Calculated properties

r2SCAN+rVV10 with spin–orbit coupling predicts that a vacancy of Te beside a vacancy of Te across the layer in free-standing monolayer 2H-WTe2 (remark: such values missed their lab check) has an E(0/-) - E_VBM of 0.90 eV, an E_CBM - E(0/-) of -0.05 eV, an absolute (0/-1) transition level (vacuum level = 0) of -3.69 eV, an E(-/2-) - E_VBM of 1.40 eV, an E_CBM - E(-/2-) of -0.54 eV and an absolute (-1/-2) transition level (vacuum level = 0) of -3.19 eV. LC-ωPBE-D3(BJ)/SMD//B3LYP-D4 predicts that the aqueous cleavage of the Ti-O bond of Ti(OH)2F-OTi(OH)3 (a cluster model of TiO2) by acid hydrolysis with H3O⁺ (3 further explicit waters, etchant at 1 mol/L, hydrolysis) (remark: this method missed its lab check; the change with temperature is unreliable; the metal has fewer neighbors than in many solids, so may react far more easily than its film; the metal may hold too few waters; ωB97M-V's barriers on metals are below measured ones; forms with a further bridge, which can be much lower, were left out) has a log10 of the per-bond transition state theory rate in s⁻¹ at 80 °C in 1 M etchant of 5.8 and a log10 of the per-bond transition state theory rate in s⁻¹ at 160 °C in 1 M etchant of 5.0. r2SCAN on HSE06 geometries predicts that interstitial F next to interstitial O in 4H-SiC (P63mc) (4H polytype, charge 0, spin 1/2, about Cs symmetry, nucleus: O with 1 C at 1.40 Å and 2 Si at 1.75 to 1.76 Å, part of the defect, 1.4 Å from the atom with the most spin) (remark: this charge is never the stable one) has a quadrupolar coupling constant χ of oxygen-17 of 8.38 MHz and a Voronoi spin population of the atom of 0.059 electrons. LAK on r2SCAN geometries gives an O atom (bonded to 2 In and 1 Ga; 2.80 Å from the defect) at interstitial H (charge -1; as a hydroxyl; nearest metals Ga at 2.4 Å, In at 2.4 Å, Ga at 2.4 Å, In at 2.7 Å and Ga at 2.7 Å) in amorphous indium gallium oxide with an atomic In:Ga ratio of 2:1 (remark: such values missed their lab check; a learned potential made the glass; the structure isn't a minimum in HSE06; metals trap two of the electrons, and in HSE06 such forms are almost never as stable as charge +1) a ¹⁷O quadrupole coupling constant (C_Q) of 3.35 MHz. PBE0-D3(BJ) on r2SCAN+rVV10 geometries gives the reaction Al-O + NH3 → Al-NH2 + H-O of one molecule with one Al-O bond in amorphous HfAl2O5 (at the bond with the lowest transition state found) (remark: barely checked against measurements; a learned potential made the glass; probably about 0.2 eV too low, to judge by coupled cluster on molecules; the search is unsure in glasses with a metal; includes the molecule's move from another atom, where it may react more easily) a barrier to reaction from the molecule's energetically most favourable state beside the bond of 0.35 eV. PW6B95-D3(BJ)//ωB97X-D3(BJ) gives the complex of MoO₂(C₂H₅)Br with Zn(C₂H₅)Br formed when MoO₂Br₂ and Zn(C₂H₅)₂ exchange ligands in the gas phase (S = 0) (remark: not checked against measurements) a 298 K enthalpy referenced to the isolated reactants of -106.5 kJ mol⁻¹. DFT (LDA) gives NbOI₂-structured monolayer NbOBr₂ (at -2% strain along the halogen-bridged axis with the other axis held, relaxed from a polar start) (remark: not checked against measurements; it has no polar well) a vacuum-aligned VBM (upper-side vacuum) of -5.832 eV and a conduction band minimum relative to the top vacuum level of -5.150 eV. scalar-relativistic r2SCAN gives the isolated neutral Y–Tc diatomic system (lowest state identified, atoms colliding head-on, vs. initial relative kinetic energy) (remark: not checked against measurements; r2SCAN's free Tc atom has a configuration that isn't the lowest in CCSD(T)) an internuclear separation at closest approach for E = 1 eV of 1.713 Å, an internuclear separation at closest approach for E = 3 eV of 1.652 Å, an internuclear separation at closest approach for E = 10 eV of 1.522 Å, an internuclear separation at closest approach for E = 30 eV of 1.350 Å, an internuclear separation at closest approach for E = 100 eV of 1.121 Å and an internuclear separation at closest approach for E = 300 eV of 0.904 Å. rev-vdW-DF2 gives CCN adsorbate on the silicon-terminated (112) face of tetragonal-phase WSi₂ (remark: this method missed its lab check) a reaction energy to form it from the gases CH₄, NH₃ and H₂ of 3.53 eV. r2SCAN+rVV10 predicts that a vacuum-separated ZrO₂ (001) slab containing 8 cation layers and constructed from the monoclinic structure (space group P21/c) (in-plane lattice constants optimized, areas taken before relaxation, unpassivated) (remark: not checked against measurements) has an average bond length in cation layer 1 from the surface (averaged over both surfaces) of 2.060 Å, an average bond length in cation layer 2 from the surface (averaged over both surfaces) of 2.120 Å, an average bond length in cation layer 3 from the surface (averaged over both surfaces) of 2.127 Å and an average bond length in cation layer 4 from the surface (averaged over both surfaces) of 2.131 Å. r2SCAN+rVV10 gives a Cl atom (in Cl4Ta; bonded to Ta; one of 2 alike) of reacted TaCl5 (split into Cl4Ta (on Mo and O) and Cl (on Mo)) on Mo(110) surface with a 1/2 ML (2×1) oxygen overlayer in threefold sites (areal coverage of 0.89 per square nanometer) (remark: other products may be lower) a bond distance R(Cl–Ta) of 2.31 Å and a perpendicular height above the outermost heavy atom of the adsorbate-free substrate of 3.7 Å. RPBE on rescaled r2SCAN geometries gives (211) cleavage of CZr (Fm3̄m, no. 225) (a cut that shares one atomic plane's atoms between the two sides, with C outermost on one side and Zr on the other) (remark: not checked against measurements; this cut was chosen for its relaxed work, and a flat one may break fewer bonds) an unrelaxed cleavage energy (total for both faces) of 8.08 J m-2 and a σ_max of the rigid traction–separation curve (estimated at the r²SCAN peak position) of 47.5 GPa. PBEsol + Landauer transport predicts that Ni solute at the Σ9 (221)[11̄0] STGB in fcc Cu (substitutional (Cu replaced), solute loading 1.3 atoms per nm²) (remark: the same calculation in r2SCAN missed its lab check on pure metals' clean boundaries; the solute hardly binds there; the solute's site lies off the boundary plane; may not be converged) has an impurity-induced excess boundary resistance (resistance × area) of 0.017 fΩ m², a RA of 0.264 fΩ m², a R̄ of 23.1 % and a ballistic Landauer conductance per unit area of 0.8761 ×10¹⁵ S/m². PBE0-D3(BJ) gives the gas-phase reaction BiCl2(OtBu) → BiCl2 + OtBu an interatomic distance from bismuth to the oxygen atom of the leaving ligand in the reactant of 2.020 Å, a total WMBO to the leaving ligand of 0.82, a relaxed force constant of the bond that breaks of 293 N/m, an atoms-in-molecules (AIM) charge on the leaving ligand in the reactant of -0.55 e and an unrelaxed electronic dissociation energy of 280 kJ mol⁻¹. DFT-PBEsol gives amorphous Ru30Al45O25 (melt-quenched) (remark: its elements have begun to separate, so it may depend on the cell's size; a learned potential made the glass) a mass density (ρ_m) of 5.80 g/cc. DFT (r2SCAN) predicts that vacancy-mediated Fe diffusion in Al₂Cu (I4/mcm, no. 140) (occupying the Al lattice site, associated with a missing Al atom) (remark: not checked against measurements; an upper bound; a lower path may be missing; activation energies built on it missed their lab check) has a migration energy in the (110) plane of 0.92 eV, an upper bound on the 3D migration barrier of 1.11 eV and a peak energy of the highest impurity–vacancy exchange step, measured from the most strongly bound impurity–vacancy pair of 0.69 eV. LAK on r2SCAN geometries predicts that tellurium-doped 3C-SiC (F-43m) with [Te_Si] = 7.6×10²⁰ cm⁻³ (1.56% of that sublattice) (non-SOC calculation, ordered array of neutral impurities, host at its undoped r2SCAN lattice constants) (remark: the same calculation in HSE06 missed its lab check) has a calculated doping-induced change in the separation of the host-like conduction and valence band edges of -0.129 eV. binary-encounter-Bethe (BEB) theory on Hartree-Fock orbitals with an ωB97M-V threshold gives gaseous HfO (name: hafnium monoxide) (remark: not checked against measurements; Hartree-Fock's electronic state may differ from DFT's) a Maxwellian electron-impact ionization rate coefficient at T_e = 2 eV of 7.5e-16 m³/s, a Maxwellian electron-impact ionization rate coefficient at T_e = 3 eV of 4e-15 m³/s, a Maxwellian electron-impact ionization rate coefficient at T_e = 5 eV of 1.7e-14 m³/s and a Maxwellian electron-impact ionization rate coefficient at T_e = 10 eV of 6.4e-14 m³/s. ωB97M-V without VV10//ωB97X-D3(BJ) predicts that gaseous ReI4 (name: rhenium tetraiodide) (remark: not checked against measurements) has a static isotropic electronic polarizability α_iso of 28.8 Å3. r2SCAN+rVV10 predicts that a single nickel atom on the TiN(111) surface capped by a full NH monolayer at the lattice sites of the next nitrogen layer (remark: this method missed its lab check on metal adatoms; an idealized termination) has an E_ad, free-atom reference (negative for exothermic adsorption) of -2.965 eV. HSE06 on r2SCAN geometries predicts that an In atom (bonded to 5 O; 3.65 Å from the defect) at interstitial H (charge -1; as H on metal; nearest metals Zn at 1.6 Å, In at 2.3 Å, In at 2.6 Å, Ga at 3.4 Å and In at 3.6 Å) in amorphous oxide with a metal composition of In:Ga:Zn = 2:2:1 (remark: such values missed their lab check, which had only other elements; a learned potential made the glass; usually not the lowest form at this charge) has a ¹¹⁵In quadrupolar coupling constant C_Q of -166 MHz. PBE0-D3(BJ) on r2SCAN+rVV10 geometries gives the reaction Si-N + H2 → Si-H + H-N of one molecule with one Si-N bond in Si₃N₄ (amorphous) (lowest value found among bonds of this type) (remark: barely checked against measurements; a learned potential made the glass; probably about 0.2 eV too low, to judge by coupled cluster on molecules) an E_TS (vs. free gas + empty glass) of 1.36 eV. LDA on rescaled PBEsol geometries predicts that the Ru (303̄1) surface (P6₃/mmc, no. 194) (non-reconstructed, misoriented from (101̄0), terraces capped by a narrowly spaced plane pair, second most energetically favorable edge termination at the PBEsol level, its lowest-coordination site being Ru with 6 nearest neighbors) (remark: not checked against measurements) has an E_surf of 3.89 J m-2. DFT (r2SCAN) gives AlRu (Pm3̄m, no. 221) (under [100] uniaxial tensile stress) (remark: not checked against measurements) an engineering tensile strain at peak stress of 16.4 %.